With LDA, we obtain for Zr3NbC2N2 in P-6m2 an E_f of -1.39 eV/atom.
With r²SCAN, we obtain for RbKSe in P4/nmm an E_f of -1.26 eV/atom.
Calculations on Al2Te2ClBr in Cm with BLYP+D3 yield an E_f of -1.20 eV/atom.
Calculations on TiTa2Mo5 in I4/mmm with HSE06 (remark: doubtful: it includes the strain energy of another functional's geometry) yield an E_f of -0.12 eV/atom.
With r²SCAN, we obtain for NaAuSnSe2 in P2/c an E_f of -0.57 eV/atom.
With r²SCAN+SOC, we obtain for NbV2C2 in R-3m an E_f of -0.62 eV/atom.
Calculations on Ba2SrAs2 in P-3m1 with PET-OMat-S+D3(BJ) (machine-learned potential) yield an E_f of -1.03 eV/atom.
Calculations on Ti4C3 in I4/mmm with MS1 (remark: doubtful: it includes the strain energy of another functional's geometry) yield an E_f of -0.80 eV/atom.
With HSE06, we obtain for Zr6ScGa2P3 in C2/m an E_f of -0.85 eV/atom.
Calculations on PSeBr in R3m with PET-OMat-S+D3(BJ) (machine-learned potential) yield an E_f of -0.23 eV/atom.
Calculations on Li2SiN2 in I4/mmm with LDA yield an E_f of -0.57 eV/atom.
With MS2, we obtain for Nb2IrZn in P4/mmm an E_f of -0.31 eV/atom.
Calculations on V4InSiC2 in P-6m2 with r²SCAN yield an E_f of -0.53 eV/atom.
With r²SCAN+SOC, we obtain for La2Ag3Zn in Cm an E_f of -0.33 eV/atom.
With HSE06, we obtain for HgGa4P4Te in R3m an E_f of -0.37 eV/atom.
With LDA, we obtain for MnRh2Al in Fm-3m an E_f of -0.57 eV/atom.
Calculations on InBrI2 in P-1 with r²SCAN+D3(BJ)+SOC yield an E_f of -0.96 eV/atom.
With BLYP, we obtain for Hf3Fe2Ni in P4/mmm an E_f of -0.38 eV/atom.
With r²SCAN, we obtain for AlTaSe4 in P2/c an E_f of -0.76 eV/atom.
Calculations on Cs2Na2TiTe4 in C222 with LDA (remark: doubtful: it includes the strain energy of another functional's geometry) yield an E_f of -0.92 eV/atom.
With PBEsol, we obtain for MgScPtAu in F-43m an E_f of -0.89 eV/atom.
Calculations on Ag3Sc2InSe6 in C2/m with r²SCAN+SOC yield an E_f of -0.95 eV/atom.
Calculations on Mo2RuAl in Immm with PBEsol yield an E_f of -0.29 eV/atom.
Calculations on LiYRhBi in F-43m with LDA yield an E_f of -0.74 eV/atom.
Calculations on Mo3WTe8 in P-6m2 with LDA (remark: doubtful: it includes the strain energy of another functional's geometry) yield an E_f of -0.15 eV/atom.
Calculations on HgMg2S2Te in P3m1 with r²SCAN yield an E_f of -1.02 eV/atom.
With r²SCAN-L, we obtain for K3TlF4 in Pm-3m an E_f of -2.56 eV/atom.
Calculations on BeSe in P63/mmc with RPA@r²SCAN yield an E_f of -0.48 eV/atom.
Calculations on AuSn2In in I-4m2 with LAK (remark: doubtful: it includes the strain energy of another functional's geometry) yield an E_f of 0.24 eV/atom.
With rev-vdW-DF2, we obtain for Ta2HfB6 in P6/mmm (remark: doubtful: it includes the strain energy of another functional's geometry) an E_f of -0.82 eV/atom.
With PBEsol, we obtain for Ga3PAs2 in Cmc21 an E_f of -0.34 eV/atom.
With r²SCAN+SOC, we obtain for NaTlCdS2 in C2/m an E_f of -0.81 eV/atom.